{"formula": "wurtzite AlN doped with 33.3% Lu on the cation sites", "case": "(0001) film, in-plane biaxial strain -3%, a single quasi-random Al32Lu16N48 configuration", "xc": "r2SCAN", "remark": "the same calculation in r2SCAN+rVV10 missed its lab check", "electromechanical coupling coefficient k_t² [%]": 5.3}
{"formula": "wurtzite Al0.75Sc0.25N:Zr with 6.25% cation-site substitution and 2.08% of cation sites vacant for charge compensation", "case": "(0001) film, in-plane biaxial strain 0%, a single quasi-random Al32Sc12Zr3N48 configuration", "xc": "r2SCAN+rVV10", "remark": "this method missed its lab check", "electromechanical coupling coefficient k_t² [%]": 19.8}
{"formula": "wurtzite GaN co-doped with Mg (6.25% of cation sites) and W (2.08% of cation sites)", "case": "zero external stress, random alloy modelled by one Ga44Mg3WN48 SQS", "xc": "r2SCAN", "remark": "not checked against measurements", "electromechanical coupling coefficient k_t² [%]": 1.7}
{"formula": "wurtzite ZnO with Li on 4.17% of the cation sites and Sc on 4.17% of the cation sites", "case": "stress-free, one quasi-random Zn44Li2Sc2O48 cell", "xc": "LDA", "remark": "not checked against measurements", "electromechanical coupling coefficient k_t² [%]": 9.0}
{"formula": "wurtzite GaN co-doped with Zn (12.5% of cation sites) and Si (12.5% of cation sites)", "case": "zero external stress, random alloy modelled by one Ga36Zn6Si6N48 SQS", "xc": "HSE06", "remark": "not checked against measurements", "electromechanical coupling coefficient k_t² [%]": 1.3}
{"formula": "wurtzite AlN with Ga on 33.3% of the cation sites", "case": "stress-free, one quasi-random Al32Ga16N48 cell", "xc": "HSE06", "remark": "the same calculation in r2SCAN+rVV10 missed its lab check", "electromechanical coupling coefficient k_t² [%]": 4.2}
{"formula": "wurtzite GaN with Zn on 12.5% of the cation sites and Mo on 4.17% of the cation sites", "case": "stress-free, one quasi-random Ga40Zn6Mo2N48 cell", "xc": "r2SCAN+rVV10", "remark": "not checked against measurements", "electromechanical coupling coefficient k_t² [%]": 1.6}
{"formula": "wurtzite ZnO:Ti with 2.08% cation-site substitution and 2.08% of cation sites vacant for charge compensation", "case": "zero external stress, random alloy modelled by one Zn46TiO48 SQS", "xc": "r2SCAN+rVV10", "remark": "not checked against measurements", "electromechanical coupling coefficient k_t² [%]": 8.6}
{"formula": "wurtzite GaN doped with 45.8% Sc on the cation sites", "case": "zero external stress, random alloy modelled by one Ga26Sc22N48 SQS", "xc": "r2SCAN", "remark": "not checked against measurements", "electromechanical coupling coefficient k_t² [%]": 15.5}
{"formula": "wurtzite GaN doped with 16.7% B on the cation sites", "case": "(0001) film, in-plane biaxial strain +1%, a single quasi-random Ga40B8N48 configuration", "xc": "LDA", "remark": "not checked against measurements; linear only in small fields; linear only in small strains; functionals disagree widely", "electromechanical coupling coefficient k_t² [%]": 0.6}
{"formula": "wurtzite GaN doped with 16.7% B on the cation sites", "case": "zero external stress, random alloy modelled by one Ga40B8N48 SQS", "xc": "r2SCAN", "remark": "not checked against measurements; functionals disagree widely", "electromechanical coupling coefficient k_t² [%]": 0.0}
{"formula": "wurtzite AlN co-doped with Ca (8.33% of cation sites) and Hf (8.33% of cation sites)", "case": "(0001) film, in-plane biaxial strain 0%, a single quasi-random Al40Ca4Hf4N48 configuration", "xc": "r2SCAN+rVV10", "remark": "this method missed its lab check", "electromechanical coupling coefficient k_t² [%]": 9.6}
{"formula": "wurtzite GaN co-doped with Ca (16.7% of cation sites) and Zr (16.7% of cation sites)", "case": "zero external stress, random alloy modelled by one Ga32Ca8Zr8N48 SQS", "xc": "LDA", "remark": "not checked against measurements", "electromechanical coupling coefficient k_t² [%]": 8.6}
{"formula": "wurtzite Al0.75Sc0.25N with Be on 2.08% of the cation sites and O on 2.08% of the anion sites", "case": "zero external stress, random alloy modelled by one Al35Sc12BeN47O SQS", "xc": "PBEsol", "remark": "the same calculation in r2SCAN+rVV10 missed its lab check", "electromechanical coupling coefficient k_t² [%]": 18.7}
{"formula": "wurtzite AlN with Hf on 4.17% of the cation sites and C on 4.17% of the anion sites", "case": "zero external stress, random alloy modelled by one Al46Hf2C2N46 SQS", "xc": "PBEsol", "remark": "the same calculation in r2SCAN+rVV10 missed its lab check", "electromechanical coupling coefficient k_t² [%]": 11.0}
{"formula": "wurtzite AlN co-doped with Ca (16.7% of cation sites) and Ti (16.7% of cation sites)", "case": "zero external stress, random alloy modelled by one Al32Ca8Ti8N48 SQS", "xc": "HSE06", "remark": "the same calculation in r2SCAN+rVV10 missed its lab check", "electromechanical coupling coefficient k_t² [%]": 5.7}
{"formula": "wurtzite GaN doped with 8.33% Dy on the cation sites", "case": "zero external stress, random alloy modelled by one Ga44Dy4N48 SQS", "xc": "r2SCAN", "remark": "not checked against measurements", "electromechanical coupling coefficient k_t² [%]": 2.9}
{"formula": "wurtzite GaN doped with 50% Y on the cation sites", "case": "zero external stress, random alloy modelled by one Ga24Y24N48 SQS", "xc": "r2SCAN", "remark": "not checked against measurements", "electromechanical coupling coefficient k_t² [%]": 19.4}
{"formula": "wurtzite AlN doped with 16.7% Lu on the cation sites", "case": "(0001) film, in-plane biaxial strain +1%, a single quasi-random Al40Lu8N48 configuration", "xc": "LDA", "remark": "the same calculation in r2SCAN+rVV10 missed its lab check", "electromechanical coupling coefficient k_t² [%]": 16.8}
{"formula": "wurtzite Al0.75Sc0.25N with substitutional Zn on 18.8% of cations, charge-compensated by N vacancies on 6.25% of the N sublattice", "case": "zero external stress, random alloy modelled by one Al27Sc12Zn9N45 SQS", "xc": "HSE06", "remark": "the same calculation in r2SCAN+rVV10 missed its lab check", "electromechanical coupling coefficient k_t² [%]": 17.2}
{"formula": "wurtzite GaN doped with 41.7% Er on the cation sites", "case": "zero external stress, random alloy modelled by one Ga28Er20N48 SQS", "xc": "LDA", "remark": "not checked against measurements", "electromechanical coupling coefficient k_t² [%]": 13.9}
{"formula": "wurtzite ZnO doped with 33.3% Ca on the cation sites", "case": "zero external stress, random alloy modelled by one Zn32Ca16O48 SQS", "xc": "r2SCAN+rVV10", "remark": "not checked against measurements", "electromechanical coupling coefficient k_t² [%]": 23.5}
{"formula": "wurtzite Al0.75Sc0.25N doped with 2.08% B on the cation sites", "case": "zero external stress, random alloy modelled by one Al35Sc12BN48 SQS", "xc": "PBEsol", "remark": "the same calculation in r2SCAN+rVV10 missed its lab check", "electromechanical coupling coefficient k_t² [%]": 18.3}
{"formula": "wurtzite-phase ZnO", "case": "-1% biaxial strain in the (0001) plane of the film", "xc": "r2SCAN+rVV10", "remark": "not checked against measurements", "electromechanical coupling coefficient k_t² [%]": 6.7}
{"formula": "wurtzite Al0.75Sc0.25N doped with 8.33% Gd on the cation sites", "case": "zero external stress, random alloy modelled by one Al32Sc12Gd4N48 SQS", "xc": "LDA", "remark": "the same calculation in r2SCAN+rVV10 missed its lab check", "electromechanical coupling coefficient k_t² [%]": 19.9}
{"formula": "wurtzite ZnO with Mg on 66.7% of the cation sites", "case": "(0001) film at -2% biaxial strain, one quasi-random Mg32Zn16O48 cell", "xc": "LDA", "remark": "not checked against measurements", "electromechanical coupling coefficient k_t² [%]": 11.4}
{"formula": "wurtzite ZnO doped with 25% Sr on the cation sites", "case": "zero external stress, random alloy modelled by one Zn36Sr12O48 SQS", "xc": "r2SCAN", "remark": "not checked against measurements", "electromechanical coupling coefficient k_t² [%]": 11.5}
{"formula": "wurtzite GaN with In on 33.3% of the cation sites", "case": "(0001) film at 0% biaxial strain, one quasi-random Ga32In16N48 cell", "xc": "r2SCAN+rVV10", "remark": "not checked against measurements", "electromechanical coupling coefficient k_t² [%]": 2.7}
{"formula": "Sc-doped wurtzite AlN (41.7% of cations replaced), dopants in full columns along [0001]", "case": "fully relaxed Al28Sc20N48 supercell", "xc": "r2SCAN", "remark": "the same calculation in r2SCAN+rVV10 missed its lab check", "electromechanical coupling coefficient k_t² [%]": 25.3}
{"formula": "wurtzite AlN:Si with 6.25% cation-site substitution and 2.08% of cation sites vacant for charge compensation", "case": "(0001) film, in-plane biaxial strain -1%, a single quasi-random Al44Si3N48 configuration", "xc": "r2SCAN+rVV10", "remark": "this method missed its lab check", "electromechanical coupling coefficient k_t² [%]": 5.2}
{"formula": "wurtzite Al0.75Sc0.25N doped with 8.33% La on the cation sites", "case": "(0001) film, in-plane biaxial strain -2%, a single quasi-random Al32Sc12La4N48 configuration", "xc": "r2SCAN", "remark": "the same calculation in r2SCAN+rVV10 missed its lab check", "electromechanical coupling coefficient k_t² [%]": 9.4}
{"formula": "wurtzite Al0.75Sc0.25N with Y on 16.7% of the cation sites", "case": "(0001) film at +1% biaxial strain, one quasi-random Al28Sc12Y8N48 cell", "xc": "PBEsol", "remark": "the same calculation in r2SCAN+rVV10 missed its lab check", "electromechanical coupling coefficient k_t² [%]": 28.9}